DFT results

| Compound | Space group | Functional | Result |
|---|---|---|---|
| Nd2Zn6Ge3 | P-62m | DFT-r2SCAN | ε_1 at 633 nm 17; imaginary permittivity ε″ at 633 nm 40 |
| Rb2US3 | C2/m | r²SCAN+rVV10 | bulk modulus B_0 38 GPa |
| K4P4O8N4H4·4H2O | P21/c | r²SCAN shifted to the HSE06 gap | static index of refraction (electronic only) 1.54; clamped-ion dielectric permittivity ε(∞) 2.36; refractive index at 589 nm 1.55; static electronic birefringence 0.018; birefringence Δn at 589 nm 0.018; Abbe value 73 |
| TaCoSi | P21/m | DFT-r2SCAN | Fermi-level density of states g(E_F) in the presence of SOC 0.33 per eV per atom; SOC-corrected cohesive energy 6.23 eV atom⁻¹ |
| Ni2RhPt3 | P4/mmm | DFT-r2SCAN | local magnetic moment on Ni 1.01 μ_B; local magnetic moment on Rh 0.97 μ_B |
| HfCoAs | Pnma | DFT-r2SCAN | bulk modulus B_0 194 GPa |
| Rb2GeAs2 | Ibam | r²SCAN+rVV10 | electron effective mass for density of states calculations 3.5 m_e; N_C (300 K) 1.6e+20 per cm³; energy difference between the first and second conduction bands 0.00 eV; hole effective mass m_h* 1.0 m_e; effective hole mass for density of states calculations 1.2 m_e; effective valence band density of states (300 K) 3.2e+19 per cm³ |
| LaGaSnGe | Pmmm | DFT-r2SCAN | ε_1 at 633 nm -20; imaginary permittivity ε″ at 633 nm 22 |